DFT results

DFT-HSE06 predicts that K2NaGdCl6 (space group Fm-3m) has a calculated Eg^dir of 6.19 eV. r2SCAN+rVV10 predicts that CsTe2F9 (space group P-1) has a calculated Eg^dir of 5.14 eV and a calculated band gap with SOC of 5.02 eV. DFT-HSE06 predicts that K3PrSb2O6 (space group P-3m1) (remark: 4f levels left out) has a calculated Eg^dir of 4.37 eV, a calculated band gap with SOC of 3.94 eV and a calculated minimum vertical band gap in the presence of SOC of 4.29 eV. DFT-HSE06 gives Li2ScNpO6 (space group R3) a calculated Eg^dir of 2.94 eV, a calculated band gap with SOC of 2.62 eV and a calculated minimum vertical band gap in the presence of SOC of 2.63 eV. DFT-HSE06 predicts that Na3LiZnTeO6 (space group C2) has a calculated Eg^dir of 4.38 eV, a calculated band gap with SOC of 4.30 eV and a calculated minimum vertical band gap in the presence of SOC of 4.38 eV. r2SCAN+U predicts that Mn(PO4)(OH) (space group P-1, no. 2) has a calculated Eg^dir of 1.51 eV. DFT-HSE06 gives C8H10N16O5 (space group C2/c) a calculated Eg^dir of 3.11 eV and a calculated band gap with SOC of 3.08 eV. DFT-HSE06 predicts that C8H8N2O4 (space group P-1, no. 2) has a calculated Eg^dir of 3.02 eV and a calculated band gap with SOC of 3.01 eV. DFT-HSE06 gives C6H24I2N4O2 (space group P21/c, no. 14) a calculated Eg^dir of 5.47 eV, a calculated band gap with SOC of 5.30 eV and a calculated minimum vertical band gap in the presence of SOC of 5.30 eV. DFT-HSE06 gives FeSbO4 (space group I-4m2) a calculated Eg^dir of 4.04 eV and a calculated band gap with SOC of 4.04 eV. DFT-HSE06 gives TlBaIO6 (space group P-31c, no. 163) a calculated Eg^dir of 3.30 eV, a calculated band gap with SOC of 3.27 eV and a calculated minimum vertical band gap in the presence of SOC of 3.29 eV. r2SCAN+rVV10 gives C13H11N3O5 (space group P21, no. 4) a calculated Eg^dir of 2.41 eV. DFT-HSE06 predicts that RbBi(SCN)4 (space group P21212, no. 18) has a calculated Eg^dir of 3.66 eV, a calculated band gap with SOC of 2.79 eV and a calculated minimum vertical band gap in the presence of SOC of 2.91 eV. DFT-HSE06 gives Y3Ti3O8Se2 (space group P21/m, no. 11) a calculated Eg^dir of 1.62 eV. DFT-HSE06 gives KSn3Cl7 (space group C2/m, no. 12) a calculated Eg^dir of 3.48 eV, a calculated band gap with SOC of 3.08 eV and a calculated minimum vertical band gap in the presence of SOC of 3.43 eV. DFT-HSE06 gives Pd2HfF8 (space group C2/m, no. 12) a calculated Eg^dir of 4.00 eV.